First-principles data

(100)-oriented Pd₇CuAs₂ surface in I4/mmm, 5.9 Å film | PBEsol | surface formation energy: 1.36 J/m2
Mg2Si in Fm-3m, (111) surface, 7.3 Å film | r2SCAN | surface formation energy: 0.68 J/m2